Simulation summary

r²SCAN gives Al₃ZnAg₄ (I4/mmm) an unscreened Drude plasma energy of 7.81 eV, a lowest-energy plasmon of 11.45 eV, a negative of the ratio of the real to the imaginary part of the permittivity at 633 nm of 1.3, a solar absorptance of an opaque sample of 21 %, a visible transmittance T_vis at a film thickness of 10 nm of 23 % and a hyperbolic bandwidth of 0.00 eV.
r²SCAN gives HfScSb₂ (R3̄m) an unscreened Drude plasma energy of 4.37 eV, a lowest of the three principal unscreened plasma energies of 4.03 eV, a lowest-energy plasmon of 16.67 eV, a solar absorptance of an opaque sample of 54 %, a visible transmittance T_vis at a film thickness of 10 nm of 33 % and a hyperbolic bandwidth of 0.00 eV.
r²SCAN gives InPd₆Sb (P4/mmm) an unscreened Drude plasma energy of 2.55 eV, a lowest of the three principal unscreened plasma energies of 2.46 eV, a negative of the ratio of the real to the imaginary part of the permittivity at 633 nm of 0.28, a solar absorptance of an opaque sample of 35 %, a visible transmittance T_vis at a film thickness of 10 nm of 16 % and a hyperbolic bandwidth of 0.00 eV.
r²SCAN+rVV10 predicts that IrSnS₃ (P2₁/m) has an unscreened Drude plasma energy of 1.54 eV, a lowest of the three principal unscreened plasma energies of 1.18 eV, a lowest-energy plasmon of 20.12 eV, an onset of interband transitions of 0.46 eV, a solar absorptance of an opaque sample of 60 % and a visible transmittance T_vis at a film thickness of 10 nm of 35 %.
r²SCAN gives Rh₂Co (P4/nmm) an unscreened Drude plasma energy of 6.62 eV, a lowest of the three principal unscreened plasma energies of 5.13 eV, a lowest-energy plasmon of 9.16 eV, a negative of the ratio of the real to the imaginary part of the permittivity at 633 nm of 0.83, a solar absorptance of an opaque sample of 21 % and a visible transmittance T_vis at a film thickness of 10 nm of 13 %.
r²SCAN gives FeVB₄ (P6/mmm) an unscreened Drude plasma energy of 1.73 eV, a negative of the ratio of the real to the imaginary part of the permittivity at 633 nm of 0.17, a solar absorptance of an opaque sample of 40 %, a visible transmittance T_vis at a film thickness of 10 nm of 20 % and an absorptive part ε_2 of the interband dielectric function averaged from 800 to 2500 nm of 49.
r²SCAN gives NiMg₄Y (Pmma) an unscreened Drude plasma energy of 3.81 eV, a lowest of the three principal unscreened plasma energies of 2.58 eV, a lowest-energy plasmon of 11.40 eV, a negative of the ratio of the real to the imaginary part of the permittivity at 633 nm of 0.53, a solar absorptance of an opaque sample of 32 % and a visible transmittance T_vis at a film thickness of 10 nm of 24 %.
r²SCAN predicts that ZnPt₂RhMg₂Y₃ (Amm2) has an unscreened Drude plasma energy of 3.17 eV, a lowest of the three principal unscreened plasma energies of 2.71 eV, a lowest-energy plasmon of 12.45 eV, a negative of the ratio of the real to the imaginary part of the permittivity at 633 nm of 0.57, a solar absorptance of an opaque sample of 39 % and a visible transmittance T_vis at a film thickness of 10 nm of 38 %.
r²SCAN predicts that Sc2IrGa (P4/mmm) has an unscreened Drude plasma energy of 3.85 eV, a lowest of the three principal unscreened plasma energies of 3.22 eV, a lowest-energy plasmon of 14.49 eV, a negative of the ratio of the real to the imaginary part of the permittivity at 633 nm of 0.01, a solar absorptance of an opaque sample of 44 % and a visible transmittance T_vis at a film thickness of 10 nm of 27 %.
r²SCAN gives Rh₄NiSc₅ (P4/mmm) an unscreened Drude plasma energy of 4.35 eV, a lowest of the three principal unscreened plasma energies of 3.91 eV, a lowest-energy plasmon of 11.20 eV, a negative of the ratio of the real to the imaginary part of the permittivity at 633 nm of 0.55, a solar absorptance of an opaque sample of 41 % and a visible transmittance T_vis at a film thickness of 10 nm of 48 %.
r²SCAN predicts that Pt₅PdP (P4/mmm) has an unscreened Drude plasma energy of 5.44 eV, a lowest of the three principal unscreened plasma energies of 4.44 eV, a lowest-energy plasmon of 23.45 eV, a negative of the ratio of the real to the imaginary part of the permittivity at 633 nm of 0.36, a solar absorptance of an opaque sample of 34 % and a visible transmittance T_vis at a film thickness of 10 nm of 23 %.
r²SCAN gives Pd₂NbTi₃ (P4/mmm) an unscreened Drude plasma energy of 4.40 eV, a lowest of the three principal unscreened plasma energies of 3.56 eV, a lowest-energy plasmon of 11.37 eV, a negative of the ratio of the real to the imaginary part of the permittivity at 633 nm of 0.45, a solar absorptance of an opaque sample of 37 % and a visible transmittance T_vis at a film thickness of 10 nm of 28 %.